Computed values

compound; case; theory; remark; result
amorphous SiO₂ with one OH group per six Si atoms (Si₃₆O₇₅H₆ model); one NH3 molecule, at one cell's bottleneck, in a ring of 11 Si and 11 O atoms, centred 2.04 Å from the nearest atom of the undisturbed glass, closest contact H to O 2.18 Å, at the transition state; r2SCAN+rVV10; "the glass is a bond-switching model; one of the path's saddles is unconfirmed, so the barrier may be too low; a lower path may be missing"; "harmonic wavenumber ν̃ of the 7th highest guest mode in a rigid glass matrix 350 cm⁻¹; harmonic wavenumber ν̃ of the 8th highest guest mode in a rigid glass matrix 260 cm⁻¹; harmonic wavenumber ν̃ of the 9th highest guest mode in a rigid glass matrix 170 cm⁻¹; harmonic wavenumber ν̃ of the 10th highest guest mode in a rigid glass matrix 130 cm⁻¹"
hydrogenated a-C containing 36 atom % H (C₉₆H₅₄ supercell); one NH3 molecule, at one cell's bottleneck, in a ring of 27 C atoms, centred 1.45 Å from the nearest atom of the undisturbed glass, closest contact H to H 1.68 Å, at the transition state; r2SCAN+rVV10; "the glass is a bond-switching model; for the intact gas, which may also react with the glass"; "rigid-host harmonic ω_max of the guest 3650 cm⁻¹; 2nd highest harmonic frequency of the guest (host atoms fixed) 3580 cm⁻¹; harmonic vibrational frequency of the guest's 3rd highest mode with the glass atoms frozen 3480 cm⁻¹; harmonic wavenumber ν̃ of the 4th highest guest mode in a rigid glass matrix 1630 cm⁻¹; harmonic wavenumber ν̃ of the 5th highest guest mode in a rigid glass matrix 1620 cm⁻¹; harmonic wavenumber ν̃ of the 6th highest guest mode in a rigid glass matrix 1110 cm⁻¹"
hydrogenated amorphous silicon carbonitride (a-SiCN:H, 39 at.% H, Si₃₆N₂₂C₂₈H₅₄ cell); one N2 molecule, at one cell's bottleneck, centred 1.94 Å from the nearest atom of the undisturbed glass, closest contact N to H 2.20 Å, at the transition state; r2SCAN+rVV10; "the glass is a bond-switching model; a lower path may be missing"; "rigid-host harmonic ω_max of the guest 2480 cm⁻¹; 2nd highest harmonic frequency of the guest (host atoms fixed) 220 cm⁻¹; harmonic vibrational frequency of the guest's 3rd highest mode with the glass atoms frozen 180 cm⁻¹; harmonic wavenumber ν̃ of the 4th highest guest mode in a rigid glass matrix 170 cm⁻¹; harmonic wavenumber ν̃ of the 5th highest guest mode in a rigid glass matrix 140 cm⁻¹"
HfAl₂O₅ in non-crystalline form; one He atom, at one cell's lowest site, centred 2.28 Å from the nearest atom of the undisturbed glass, closest contact He to O 2.36 Å, at rest; r2SCAN+rVV10; a learned potential made the glass; "rigid-host harmonic ω_max of the guest 440 cm⁻¹; 2nd highest harmonic frequency of the guest (host atoms fixed) 300 cm⁻¹; harmonic vibrational frequency of the guest's 3rd highest mode with the glass atoms frozen 210 cm⁻¹"
hydrogenated amorphous silicon carbide (SiC:H) with 42% H (modelled as Si40C44H60); one NH3 molecule, at one cell's lowest site, centred 2.8 Å from the nearest atom of the undisturbed glass, closest contact H to H 2.36 Å, at rest; r2SCAN+rVV10; the glass is a bond-switching model; "harmonic wavenumber ν̃ of the 7th highest guest mode in a rigid glass matrix 190 cm⁻¹; harmonic wavenumber ν̃ of the 8th highest guest mode in a rigid glass matrix 150 cm⁻¹; harmonic wavenumber ν̃ of the 9th highest guest mode in a rigid glass matrix 120 cm⁻¹; harmonic wavenumber ν̃ of the 10th highest guest mode in a rigid glass matrix 80 cm⁻¹; harmonic wavenumber ν̃ of the 11th highest guest mode in a rigid glass matrix 70 cm⁻¹"
amorphous carbon-doped silicon oxide (SiCOH) with a methyl/Si molar ratio of two thirds (represented by Si₂₇C₁₈O₄₅H₅₄); one H2O molecule, at one cell's lowest site, centred 2.75 Å from the nearest atom of the undisturbed glass, closest contact H to O 2.10 Å, at rest; r2SCAN+rVV10; the glass is a bond-switching model; "harmonic wavenumber ν̃ of the 7th highest guest mode in a rigid glass matrix 100 cm⁻¹; harmonic wavenumber ν̃ of the 8th highest guest mode in a rigid glass matrix 90 cm⁻¹; harmonic wavenumber ν̃ of the 9th highest guest mode in a rigid glass matrix 50 cm⁻¹"
amorphous TiO2; one H2 molecule, at one cell's bottleneck, in a ring of 5 Ti and 5 O atoms, centred 1.83 Å from the nearest atom of the undisturbed glass, closest contact H to O 1.97 Å, at the transition state; r2SCAN+rVV10; "a learned potential made the glass; for the intact gas, which may also react with the glass"; "rigid-host harmonic ω_max of the guest 4400 cm⁻¹; 2nd highest harmonic frequency of the guest (host atoms fixed) 960 cm⁻¹; harmonic vibrational frequency of the guest's 3rd highest mode with the glass atoms frozen 870 cm⁻¹; harmonic wavenumber ν̃ of the 4th highest guest mode in a rigid glass matrix 770 cm⁻¹; harmonic wavenumber ν̃ of the 5th highest guest mode in a rigid glass matrix 480 cm⁻¹"
Ta₂O₅ in non-crystalline form; one N2 molecule, at one cell's lowest site, centred 2.46 Å from the nearest atom of the undisturbed glass, closest contact N to O 2.53 Å, at rest; r2SCAN+rVV10; a learned potential made the glass; "rigid-host harmonic ω_max of the guest 2480 cm⁻¹; 2nd highest harmonic frequency of the guest (host atoms fixed) 260 cm⁻¹; harmonic vibrational frequency of the guest's 3rd highest mode with the glass atoms frozen 210 cm⁻¹; harmonic wavenumber ν̃ of the 4th highest guest mode in a rigid glass matrix 170 cm⁻¹; harmonic wavenumber ν̃ of the 5th highest guest mode in a rigid glass matrix 130 cm⁻¹; harmonic wavenumber ν̃ of the 6th highest guest mode in a rigid glass matrix 110 cm⁻¹"
amorphous SiO2; one H2O molecule, at one cell's bottleneck, centred 2.48 Å from the nearest atom of the undisturbed glass, closest contact H to O 1.86 Å, at the transition state; r2SCAN+rVV10; "a learned potential made the glass; the gas only turns or shifts at the saddle; the barrier is only a lower bound for its path; one of the path's saddles is unconfirmed, so the barrier may be too low; the top is approximate, as no saddle converged"; "rigid-host harmonic ω_max of the guest 3840 cm⁻¹; 2nd highest harmonic frequency of the guest (host atoms fixed) 3730 cm⁻¹; harmonic vibrational frequency of the guest's 3rd highest mode with the glass atoms frozen 1610 cm⁻¹; harmonic wavenumber ν̃ of the 4th highest guest mode in a rigid glass matrix 480 cm⁻¹; harmonic wavenumber ν̃ of the 5th highest guest mode in a rigid glass matrix 300 cm⁻¹; harmonic wavenumber ν̃ of the 6th highest guest mode in a rigid glass matrix 260 cm⁻¹"
phosphosilicate glass (P/Si molar ratio 0.125, simulated as Si₃₂P₄O₇₄); one CH4 molecule, at one cell's lowest site, centred 2.99 Å from the nearest atom of the undisturbed glass, closest contact H to O 2.53 Å, at rest; r2SCAN+rVV10; the glass is a bond-switching model; "harmonic wavenumber ν̃ of the 13th highest guest mode in a rigid glass matrix 160 cm⁻¹; harmonic wavenumber ν̃ of the 14th highest guest mode in a rigid glass matrix 130 cm⁻¹; harmonic wavenumber ν̃ of the 15th highest guest mode in a rigid glass matrix 110 cm⁻¹"
hydrogenated amorphous silicon carbonitride (a-SiCN:H, 21 at.% H, Si₄₆N₃₂C₂₆H₂₈ cell); one H2O molecule, at one cell's bottleneck, in a ring of 9 Si, 4 C and 5 N atoms, centred 1.42 Å from the nearest atom of the undisturbed glass, closest contact H to H 1.71 Å, at the transition state; r2SCAN+rVV10; "the glass is a bond-switching model; for the intact gas, which may also react with the glass"; "rigid-host harmonic ω_max of the guest 3820 cm⁻¹; 2nd highest harmonic frequency of the guest (host atoms fixed) 3710 cm⁻¹; harmonic vibrational frequency of the guest's 3rd highest mode with the glass atoms frozen 1580 cm⁻¹; harmonic wavenumber ν̃ of the 4th highest guest mode in a rigid glass matrix 500 cm⁻¹; harmonic wavenumber ν̃ of the 5th highest guest mode in a rigid glass matrix 480 cm⁻¹; harmonic wavenumber ν̃ of the 6th highest guest mode in a rigid glass matrix 370 cm⁻¹"
a-SiN:H with 20 at.% H (Si₄₄N₆₂H₂₆ model); one HF molecule, at one cell's bottleneck, in a ring of 9 Si and 9 N atoms, centred 1.58 Å from the nearest atom of the undisturbed glass, closest contact H to N 1.40 Å, at the transition state; r2SCAN+rVV10; "the glass is a bond-switching model; for the intact gas, which may also react with the glass"; "rigid-host harmonic ω_max of the guest 1810 cm⁻¹; 2nd highest harmonic frequency of the guest (host atoms fixed) 1240 cm⁻¹; harmonic vibrational frequency of the guest's 3rd highest mode with the glass atoms frozen 1140 cm⁻¹; harmonic wavenumber ν̃ of the 4th highest guest mode in a rigid glass matrix 370 cm⁻¹; harmonic wavenumber ν̃ of the 5th highest guest mode in a rigid glass matrix 240 cm⁻¹"
organosilicate glass (SiCOH) with CH2 as a quarter of its bridges (modelled as Si32C16O48H32); one Kr atom, at one cell's bottleneck, in a ring of 8 Si, 3 C and 5 O atoms, centred 1.83 Å from the nearest atom of the undisturbed glass, closest contact Kr to H 2.37 Å, at the transition state; r2SCAN+rVV10; the glass is a bond-switching model; "rigid-host harmonic ω_max of the guest 150 cm⁻¹; 2nd highest harmonic frequency of the guest (host atoms fixed) 110 cm⁻¹"
amorphous silicon oxycarbide with 9% C and no H (modelled as Si42C10O64); one H2O molecule, at one cell's lowest site, centred 2.29 Å from the nearest atom of the undisturbed glass, closest contact O to Si 1.96 Å, at rest; r2SCAN+rVV10; "the glass is a bond-switching model; for the intact gas, which may also react with the glass"; "rigid-host harmonic ω_max of the guest 3790 cm⁻¹; 2nd highest harmonic frequency of the guest (host atoms fixed) 3620 cm⁻¹; harmonic vibrational frequency of the guest's 3rd highest mode with the glass atoms frozen 1580 cm⁻¹; harmonic wavenumber ν̃ of the 4th highest guest mode in a rigid glass matrix 750 cm⁻¹; harmonic wavenumber ν̃ of the 5th highest guest mode in a rigid glass matrix 500 cm⁻¹; harmonic wavenumber ν̃ of the 6th highest guest mode in a rigid glass matrix 380 cm⁻¹"
Si₂₈B₂₄N₅₄C₈H₁₀ model of amorphous SiBCN with 8 at.% hydrogen; one CH4 molecule, at one cell's bottleneck, in a ring of 5 Si, 3 B, 2 C and 6 N atoms, centred 1.58 Å from the nearest atom of the undisturbed glass, closest contact H to B 1.81 Å, at the transition state; r2SCAN+rVV10; "the glass is a bond-switching model; for the intact gas, which may also react with the glass"; "rigid-host harmonic ω_max of the guest 3230 cm⁻¹; 2nd highest harmonic frequency of the guest (host atoms fixed) 3200 cm⁻¹; harmonic vibrational frequency of the guest's 3rd highest mode with the glass atoms frozen 3100 cm⁻¹; harmonic wavenumber ν̃ of the 4th highest guest mode in a rigid glass matrix 2970 cm⁻¹; harmonic wavenumber ν̃ of the 5th highest guest mode in a rigid glass matrix 1550 cm⁻¹; harmonic wavenumber ν̃ of the 6th highest guest mode in a rigid glass matrix 1530 cm⁻¹"
amorphous Si3N4; one Ne atom, at one cell's lowest site, centred 2.69 Å from the nearest atom of the undisturbed glass, closest contact Ne to N 2.72 Å, at rest; r2SCAN+rVV10; a learned potential made the glass; "rigid-host harmonic ω_max of the guest 190 cm⁻¹; 2nd highest harmonic frequency of the guest (host atoms fixed) 140 cm⁻¹; harmonic vibrational frequency of the guest's 3rd highest mode with the glass atoms frozen 140 cm⁻¹"
Si₄₀O₇₀ model of amorphous SiOₓ with x = 1.75; one Ar atom, at one cell's bottleneck, in a ring of 7 Si and 6 O atoms, centred 2.44 Å from the nearest atom of the undisturbed glass, closest contact Ar to O 2.71 Å, at the transition state; r2SCAN+rVV10; the glass is a bond-switching model; "rigid-host harmonic ω_max of the guest 230 cm⁻¹; 2nd highest harmonic frequency of the guest (host atoms fixed) 160 cm⁻¹"
Si₄₀O₄₀N₁₈C₁₀H₁₄ model of amorphous SiOCN with 11 at.% hydrogen; one CO2 molecule, at one cell's bottleneck, in a ring of 10 Si, 3 C and 7 O atoms, centred 1.48 Å from the nearest atom of the undisturbed glass, closest contact O to H 2.06 Å, at the transition state; r2SCAN+rVV10; "the glass is a bond-switching model; for the intact gas, which may also react with the glass"; "harmonic wavenumber ν̃ of the 7th highest guest mode in a rigid glass matrix 160 cm⁻¹; harmonic wavenumber ν̃ of the 8th highest guest mode in a rigid glass matrix 80 cm⁻¹"
amorphous carbon-doped silicon oxide (SiCOH) with a methyl/Si molar ratio of unity (represented by Si₂₂C₂₂O₃₃H₆₆); one N2 molecule, at one cell's lowest site, centred 2.64 Å from the nearest atom of the undisturbed glass, closest contact N to H 2.56 Å, at rest; r2SCAN+rVV10; the glass is a bond-switching model; "rigid-host harmonic ω_max of the guest 2490 cm⁻¹; 2nd highest harmonic frequency of the guest (host atoms fixed) 110 cm⁻¹; harmonic vibrational frequency of the guest's 3rd highest mode with the glass atoms frozen 100 cm⁻¹; harmonic wavenumber ν̃ of the 4th highest guest mode in a rigid glass matrix 100 cm⁻¹; harmonic wavenumber ν̃ of the 5th highest guest mode in a rigid glass matrix 90 cm⁻¹; harmonic wavenumber ν̃ of the 6th highest guest mode in a rigid glass matrix 60 cm⁻¹"
BPSG with an atomic ratio B:P:Si = 3:2:14 (modeled as Si₂₈B₆P₄O₇₅); one triplet O2 molecule, at one cell's lowest site, centred 2.84 Å from the nearest atom of the undisturbed glass, closest contact O to O 2.89 Å, at rest; r2SCAN+rVV10; "the glass is a bond-switching model; the search can miss sites where the gas takes an electron or reacts"; "rigid-host harmonic ω_max of the guest 1630 cm⁻¹; 2nd highest harmonic frequency of the guest (host atoms fixed) 130 cm⁻¹; harmonic vibrational frequency of the guest's 3rd highest mode with the glass atoms frozen 110 cm⁻¹; harmonic wavenumber ν̃ of the 4th highest guest mode in a rigid glass matrix 80 cm⁻¹; harmonic wavenumber ν̃ of the 5th highest guest mode in a rigid glass matrix 70 cm⁻¹; harmonic wavenumber ν̃ of the 6th highest guest mode in a rigid glass matrix 50 cm⁻¹"
organosilicate glass (SiCOH) with one methyl group to three Si (modelled as Si30C10O55H30); one HF molecule, at one cell's lowest site, centred 2.65 Å from the nearest atom of the undisturbed glass, closest contact H to O 1.70 Å, at rest; r2SCAN+rVV10; the glass is a bond-switching model; "rigid-host harmonic ω_max of the guest 3560 cm⁻¹; 2nd highest harmonic frequency of the guest (host atoms fixed) 730 cm⁻¹; harmonic vibrational frequency of the guest's 3rd highest mode with the glass atoms frozen 650 cm⁻¹; harmonic wavenumber ν̃ of the 4th highest guest mode in a rigid glass matrix 170 cm⁻¹; harmonic wavenumber ν̃ of the 5th highest guest mode in a rigid glass matrix 70 cm⁻¹"
Si₄O₅N₂ in non-crystalline form; one Kr atom, at one cell's lowest site, centred 3.17 Å from the nearest atom of the undisturbed glass, closest contact Kr to O 3.21 Å, at rest; r2SCAN+rVV10; a learned potential made the glass; "rigid-host harmonic ω_max of the guest 90 cm⁻¹; 2nd highest harmonic frequency of the guest (host atoms fixed) 50 cm⁻¹; harmonic vibrational frequency of the guest's 3rd highest mode with the glass atoms frozen 30 cm⁻¹"
InGaZnO₄ in non-crystalline form; one H2 molecule, at one cell's lowest site, centred 2.06 Å from the nearest atom of the undisturbed glass, closest contact H to O 2.04 Å, at rest; r2SCAN+rVV10; "a learned potential made the glass; for the intact gas, which may also react with the glass"; "rigid-host harmonic ω_max of the guest 4070 cm⁻¹; 2nd highest harmonic frequency of the guest (host atoms fixed) 850 cm⁻¹; harmonic vibrational frequency of the guest's 3rd highest mode with the glass atoms frozen 640 cm⁻¹; harmonic wavenumber ν̃ of the 4th highest guest mode in a rigid glass matrix 440 cm⁻¹; harmonic wavenumber ν̃ of the 5th highest guest mode in a rigid glass matrix 390 cm⁻¹; harmonic wavenumber ν̃ of the 6th highest guest mode in a rigid glass matrix 190 cm⁻¹"
Y₂O₃ in non-crystalline form; one H2O molecule, at one cell's lowest site, centred 2.11 Å from the nearest atom of the undisturbed glass, closest contact H to O 1.58 Å, at rest; r2SCAN+rVV10; "a learned potential made the glass; bonds of the glass change; for the intact gas, which may also react with the glass"; "rigid-host harmonic ω_max of the guest 2890 cm⁻¹; 2nd highest harmonic frequency of the guest (host atoms fixed) 2870 cm⁻¹; harmonic vibrational frequency of the guest's 3rd highest mode with the glass atoms frozen 1510 cm⁻¹; harmonic wavenumber ν̃ of the 4th highest guest mode in a rigid glass matrix 1030 cm⁻¹; harmonic wavenumber ν̃ of the 5th highest guest mode in a rigid glass matrix 890 cm⁻¹; harmonic wavenumber ν̃ of the 6th highest guest mode in a rigid glass matrix 820 cm⁻¹"